Computed values

Q: What does LAK on r2SCAN geometries give for a Zn atom (bonded to 4 O; 3.32 Å from the defect) at interstitial H (charge -1; as H on metal; nearest metals Zn at 1.6 Å, Zn at 1.7 Å, Ga at 2.7 Å, In at 2.9 Å and In at 3.3 Å) in non-crystalline InGaZnO4 formed by cooling at 3 kelvin per picosecond (remark: such values missed their lab check; a learned potential made the glass; usually not the lowest form at this charge)?
A: The nuclear quadrupole coupling constant C_Q of ⁶⁷Zn is -31.0 MHz.